Compound & Symmetry & Case & Method & Remark & Result \\
\hline
CaMgMo2O8 & P422 & - & SCAN+rVV10 & doubtful: the cell and its end members may not have kept one structure & energy of mixing from CaMoO4 and MgMoO4 in the P4/nbm structure 21.88 meV/atom \\
GeSiCSn & Pm, monoclinic & neutral vacant Sn site (site 1 of 2), 32-atom cell, chemical potentials of the pure elements & HSE06 & doubtful: it includes the strain energy of another functional's geometry & defect formation energy 0.10 eV \\